At the r²SCAN level, orthorhombic WMo2Ru5 [Fmm2, #42] shows a plasma frequency of 4.75 eV, a rms Fermi velocity of 4.14 ×10⁵ m/s, a resistivity times mean free path of 9.89 ×10⁻¹⁶ Ω m², a lowest plasma frequency of 4.23 eV, a highest plasma frequency of 5.13 eV and a resistivity times mean free path along best axis of 8.92 ×10⁻¹⁶ Ω m². At the r²SCAN level, monoclinic Ba2AgAuZn [P2_1/m, #11] shows an absorption of a small sphere in water (400 to 700 nm) of 36 μm²/μm³ and an absorption of a small sphere in water (700 to 1350 nm) of 6.3 μm²/μm³. According to r²SCAN, monoclinic Ba2Pt3O8 [C2/m, #12] has a hole mass (at 13° from a) of 1.3 m_e, a hole mass (along b) of 3.6 m_e and a hole mass (at 13° from the normal to the ab plane) of 4.0 m_e. According to r²SCAN, orthorhombic Ru4ZnP2 [Pnma, #62] has a resistivity times mean free path along worst axis of 240 ×10⁻¹⁶ Ω m². According to r²SCAN, YRu2As2 [I4/mmm] has a formation energy of -0.79 eV per atom. According to r²SCAN, triclinic Ag2PdRuF8 [P-1, #2] has a magnetic moment of 0.00 μB per atom. At the r²SCAN level, monoclinic PdAgAu4 [C2/m, #12] shows a plasma frequency of 7.12 eV, a rms Fermi velocity of 11.3 ×10⁵ m/s, a resistivity times mean free path of 11.3 ×10⁻¹⁶ Ω m², a lowest plasma frequency of 6.68 eV, a highest plasma frequency of 7.44 eV and a resistivity times mean free path along best axis of 10.8 ×10⁻¹⁶ Ω m². According to r²SCAN, hexagonal Zr6CuAl2 [P-62m, #189] has a permittivity at 633 nm (ε1) of -2.2 and a permittivity at 633 nm (ε2) of 25. At the r²SCAN level, monoclinic Ca2AuZn [P2_1/m, #11] shows a shear modulus of 16.6 GPa, a Young's modulus of 44.2 GPa, a Poisson ratio of 0.33, a density of 5.54 g/cm³, a hydrostatic bulk modulus of 42.3 GPa and a universal anisotropy index of 0.39. According to r²SCAN, cubic ScTiCoIr [F-43m, #216] has a magnetisation of 0.19 T and a spin polarisation at Fermi level of 72 %. At the r²SCAN level, monoclinic Sr2PdSi2 [C2/m, #12] shows a shear modulus of 26.1 GPa, a Young's modulus of 67.4 GPa, a Poisson ratio of 0.29, a density of 4.47 g/cm³, a hydrostatic bulk modulus of 52.5 GPa and a universal anisotropy index of 0.37. At the r2SCAN+rVV10 level, PmSCl [P21/c] (remark: 4f levels left out) shows an energy above hull of 7 meV/atom and a density of 4.47 g/cm³.